First-principles data

Calculations on Co<sub>Ag</sub> in α-AlAgO<sub>2</sub> (1-in-7 replacement) with LDA+U yield a net spin magnetic moment per cell of 2 Bohr magnetons and a maximum spin magnetic moment on a single atom of 2.033 Bohr magnetons. With HSE06, we obtain for neutral Vac<sub>Ni</sub> in orthorhombic NiCN<sub>2</sub> [No. 63] (supercell of 32 atoms) (remark: doubtful) a net spin magnetic moment per cell of 0.000 Bohr magnetons. Calculations on Ga<sub>Si</sub> in cubic Re<sub>7</sub>U<sub>4</sub>Si<sub>6</sub> [No. 229] (1-in-12 replacement) with r²SCAN yield a D(E) averaged from about 0.4 eV below to about 0.4 eV above E<sub>F</sub> of 0.804 states/eV per atom. Calculations on neutral Vac<sub>Bi</sub> in tetragonal BiBaLi [No. 129] (supercell of 24 atoms) with PBEsol (remark: doubtful) yield a net spin magnetic moment per cell of 0.138 Bohr magnetons and a maximum spin magnetic moment on a single atom of 0.007 Bohr magnetons. With HSE06, we obtain for Li substituting for Zn (site 1 of 3) in HgZn5Te6 [R3] (1 in 10) a calculated largest spacing between adjacent energy levels near the Fermi level of 1.713 eV and a calculated HOMO-LUMO gap of 0.000 eV. Calculations on a neutral Ge-on-Te antisite (next to 2 Ag, 1 Ge and 3 Sn) in Ag2Sn3GeTe6 [P-1] (36-atom cell) with PBEsol yield a D(E) averaged from about 0.4 eV below to about 0.4 eV above E<sub>F</sub> of 0.375 states/eV per atom. With PBEsol, we obtain for orthorhombic MoV<sub>5</sub> [No. 65] a cell volume per atom of 13 Å³ per atom. Calculations on the trigonal Cu<sub>2</sub>Rh (0001) surface [No. 164] (slab thickness = 6.3 Å) with PBEsol yield a workfunction of 5.1 eV. Calculations on neutral Vac<sub>Co</sub> in hexagonal CoFrBr<sub>3</sub> [No. 194] (supercell of 30 atoms) with HSE06 yield a calculated HOMO-LUMO gap of 0.573 eV, a net spin magnetic moment per cell of 17 Bohr magnetons and a maximum spin magnetic moment on a single atom of 2.862 Bohr magnetons. Calculations on the orthorhombic Ni<sub>5</sub>Pt<sub>2</sub>Mn<sub>3</sub> (110) surface [No. 47] (slab thickness = 4.2 Å) with PBEsol yield a D(E) averaged from about 0.2 eV below to about 0.2 eV above E<sub>F</sub> of 1.276 states/eV per atom, a spin polarization near E<sub>F</sub> of -15.50 % and a maximum spin magnetic moment on a single atom of 3.601 Bohr magnetons. Calculations on a (001) film of CaRuO3 (about 8 Å thick) with HSE03 yield a maximum spin magnetic moment on a single atom of 1.241 Bohr magnetons. With r2SCAN+D3(BJ), we obtain for orthorhombic Hg<sub>2</sub>MgSe<sub>3</sub> [No. 44] an E<sub>form</sub> of -0.6 eV atom⁻¹. Calculations on a two-dimensional crystal of orthorhombic InAuTe<sub>2</sub> [No. 49] (layer number N = 1) with LDA yield a calculated direct gap E<sub>g</sub>,dir of 2.248 eV. Calculations on the (10-10) surface of Zr2V3Pt [P63/mmc] (4.4 Å film) with r²SCAN yield an E<sub>surf</sub> of 2.3 J/m^2. With r2SCAN0, we obtain for neutral Ti<sub>i</sub> in monoclinic TiYSi<sub>2</sub>O<sub>7</sub> [No. 5] (supercell of 33 atoms) (remark: doubtful: the run may have ended in a false, metastable or unconverged electronic or spin state) a calculated largest spacing between adjacent energy levels near the Fermi level of 2.047 eV, a calculated HOMO-LUMO gap of 0.943 eV and a maximum spin magnetic moment on a single atom of 1.395 Bohr magnetons. Calculations on neutral Vac<sub>Zr</sub> in rhombohedral Nb<sub>5</sub>ZrN<sub>6</sub> [No. 155] (supercell of 48 atoms) with PBEsol yield a D(E) averaged from about 0.4 eV below to about 0.4 eV above E<sub>F</sub> of 0.284 states/eV per atom.